DFT results

formula  space group  case  method  result  experiment
Ca10Bi4O3  I4/mmm  -  r²SCAN+rVV10  crystal density 5.21 g/cm³; energy relative to the most stable decomposition products 82 meV/atom; crystal binding energy relative to isolated atoms 4.16 eV atom⁻¹; DOS at the Fermi level 0.38 per eV per atom  -
tantalum(III) nitride  No. 109  -  r2SCAN  crystal density 15.02 g/cm³; energy relative to the most stable decomposition products 60 meV/atom; crystal binding energy relative to isolated atoms 7.67 eV atom⁻¹  TaN (hexagonal, P-62m): cohesive energy = 7.8 eV per atom (atomization enthalpy at 298 K, thermochemical cycle); TaN (phase not stated): density = 14.4 g/cm³
strontium digermanide  No. 186  -  r²SCAN+rVV10  crystal density 5.02 g/cm³; energy relative to the most stable decomposition products 15 meV/atom; crystal binding energy relative to isolated atoms 3.93 eV atom⁻¹; DOS at the Fermi level 0.08 per eV per atom  -
MgK₂B₄N₄H₂₀  No. 88  -  r2SCAN  crystal density 1.21 g/cm³; energy relative to the most stable decomposition products 34 meV/atom; crystal binding energy relative to isolated atoms 3.49 eV atom⁻¹  -
Zn3Mn4N8  P3m1  -  r2SCAN  crystal density 5.63 g/cm³; crystal binding energy relative to isolated atoms 3.85 eV atom⁻¹; DOS at the Fermi level 0.169 per eV per atom  -
Bi₄La₂O₈Te  No. 123  -  r²SCAN+rVV10  crystal density 7.46 g/cm³; energy relative to the most stable decomposition products 24 meV/atom; crystal binding energy relative to isolated atoms 4.98 eV atom⁻¹  -
CdIr₅NiMgB₂  No. 10  -  HSE06  crystal density 14.98 g/cm³; energy relative to the most stable decomposition products 40 meV/atom  -
PdFe₃Zr₂  No. 166  -  r2SCAN  crystal density 8.14 g/cm³; energy relative to the most stable decomposition products 97 meV/atom; crystal binding energy relative to isolated atoms 5.16 eV atom⁻¹; DOS at the Fermi level 0.54 per eV per atom  -
Os3As2S4  P21/c  -  r2SCAN  crystal density 9.83 g/cm³; energy relative to the most stable decomposition products 103 meV/atom; crystal binding energy relative to isolated atoms 5.01 eV atom⁻¹  -
BaCeO3  Pnma  -  r2SCAN  crystal density 6.30 g/cm³; energy relative to the most stable decomposition products -39 meV/atom; crystal binding energy relative to isolated atoms 6.33 eV atom⁻¹  density = 6.355 g/cm³ (perovskite type, X-ray cell volume)
Hf₃NiS₆  No. 11  -  r2SCAN  crystal density 6.54 g/cm³; energy relative to the most stable decomposition products 5 meV/atom; crystal binding energy relative to isolated atoms 5.77 eV atom⁻¹  -
Al₂Zn₁₂LiCs  No. 38  -  r²SCAN+rVV10  crystal density 5.69 g/cm³; energy relative to the most stable decomposition products 43 meV/atom; DOS at the Fermi level 0.22 per eV per atom  -
Ba3HfSn2O9  P4/mmm  -  r2SCAN  crystal density 7.54 g/cm³; energy relative to the most stable decomposition products 10 meV/atom; crystal binding energy relative to isolated atoms 5.84 eV atom⁻¹  -
Ca2Ir2Sn  C2/c  -  r2SCAN  crystal density 8.64 g/cm³; energy relative to the most stable decomposition products -5 meV/atom; crystal binding energy relative to isolated atoms 4.99 eV atom⁻¹; DOS at the Fermi level 0.18 per eV per atom  -
neodymium orthotantalate  No. 15  -  r²SCAN0  crystal density 8.22 g/cm³; energy relative to the most stable decomposition products -65 meV/atom  -
RhTe2  Pa-3  -  r²SCAN+rVV10  crystal density 8.78 g/cm³; energy relative to the most stable decomposition products 25 meV/atom; crystal binding energy relative to isolated atoms 4.06 eV atom⁻¹; DOS at the Fermi level 0.65 per eV per atom  density = 8.89 g/cm³ (pyrite, polycrystal, X-ray density from lattice parameter)
Be₂Zn₂SeS₃  No. 4  -  r²SCAN+rVV10  crystal density 3.88 g/cm³; crystal binding energy relative to isolated atoms 3.91 eV atom⁻¹  -
La₃LiGeS₇  No. 173  -  r²SCAN+rVV10  crystal density 4.44 g/cm³; energy relative to the most stable decomposition products -37 meV/atom; crystal binding energy relative to isolated atoms 5.28 eV atom⁻¹  density = 4.442 g/cm³ (hexagonal, X-ray density)
AlSc₇N₈  No. 166  -  r2SCAN  crystal density 4.29 g/cm³; energy relative to the most stable decomposition products 60 meV/atom; crystal binding energy relative to isolated atoms 6.43 eV atom⁻¹  -
TiPt₂Ba₃O₉  No. 194  -  r2SCAN  crystal density 8.10 g/cm³; energy relative to the most stable decomposition products -4 meV/atom; crystal binding energy relative to isolated atoms 5.48 eV atom⁻¹  -
Rb4Mg3Cl10  I4/mmm  -  r²SCAN+rVV10  crystal density 2.89 g/cm³; energy relative to the most stable decomposition products 0 meV/atom; crystal binding energy relative to isolated atoms 3.58 eV atom⁻¹  -
Pd₁₅S₂  No. 148  -  r2SCAN  crystal density 10.71 g/cm³; energy relative to the most stable decomposition products 21 meV/atom; crystal binding energy relative to isolated atoms 4.07 eV atom⁻¹; DOS at the Fermi level 0.57 per eV per atom  -
CaNaCs₂H₅  No. 107  -  r²SCAN+rVV10  crystal density 2.79 g/cm³; energy relative to the most stable decomposition products 84 meV/atom; crystal binding energy relative to isolated atoms 2.20 eV atom⁻¹  -
TlNi₈Nb₂Sb₂  No. 139  -  r2SCAN  crystal density 8.83 g/cm³; crystal binding energy relative to isolated atoms 4.60 eV atom⁻¹; DOS at the Fermi level 0.471 per eV per atom  -
Rh₂ZrY  No. 38  -  r2SCAN  crystal density 8.34 g/cm³; energy relative to the most stable decomposition products 86 meV/atom; crystal binding energy relative to isolated atoms 5.96 eV atom⁻¹; DOS at the Fermi level 0.64 per eV per atom  -
C3A  No. 139  -  r2SCAN  crystal density 3.56 g/cm³; energy relative to the most stable decomposition products 42 meV/atom; crystal binding energy relative to isolated atoms 6.02 eV atom⁻¹  Ca3Al2O6 (Pa-3): density = 3.04 g/cm³ (293 K)
Pd₁₄NiCsBS₂  No. 1  -  r2SCAN  crystal density 8.64 g/cm³; energy relative to the most stable decomposition products 73 meV/atom; crystal binding energy relative to isolated atoms 4.16 eV atom⁻¹; DOS at the Fermi level 0.78 per eV per atom  -
VCu₂CsS₄  No. 17  -  r²SCAN+rVV10  crystal density 3.51 g/cm³; energy relative to the most stable decomposition products 31 meV/atom; crystal binding energy relative to isolated atoms 4.26 eV atom⁻¹  -
HfRbAsSe  No. 11  -  r2SCAN  crystal density 6.35 g/cm³; crystal binding energy relative to isolated atoms 4.38 eV atom⁻¹  -
ZrGeTe  No. 129  spin polarization neglected  r²SCAN+rVV10  crystal density 7.07 g/cm³; crystal binding energy relative to isolated atoms 5.10 eV atom⁻¹; DOS at the Fermi level 0.177 per eV per atom  ZrGeTe (tetragonal, P4/nmm): density = 7.66 g/cm³ (X-ray density)
Y7Ir6  R-3m  -  r2SCAN  crystal density 10.66 g/cm³; energy relative to the most stable decomposition products -11 meV/atom; crystal binding energy relative to isolated atoms 6.38 eV atom⁻¹; DOS at the Fermi level 0.26 per eV per atom  -
TlNi₂GeO₇As  No. 159  -  r²SCAN+U+rVV10  crystal density 6.32 g/cm³; energy relative to the most stable decomposition products 66 meV/atom  -